Computed values

compound; system; method; remark; static sublimation energy (no vibrations) [kJ/mol]; sublimation enthalpy at 298 K [kJ/mol]; energy to separate the crystal into unrelaxed molecules [kJ/mol]; energy change of a free molecule on relaxing from its shape in the crystal [kJ/mol]
solid W(C3H5N)(MeCN)Cl4 (C3H5N has SMILES C=CC[N-2]); molecular crystal, space group P21, 2 formula units per primitive cell, an ordered model of a disordered crystal; rev-vdW-DF2; "this method missed its lab check on differences between like compounds; a free molecule has an imaginary mode; this functional's sublimation energies depend on the pseudopotentials"; 138.7; 134.5; 141.3; -2.6